Computed values

| Compound | Symmetry | Case | Method | d(N–Zn) for the 4 closest Zn atoms [Å] | N–Zn stretching force constant for the 4 nearest Zn neighbors [eV/Å²] |
|---|---|---|---|---|---|
| zinc-blende ZnSe | F-43m | N on Se's site, charge -1 | hybrid DFT (HSE06) | 1.98 | 6.9 |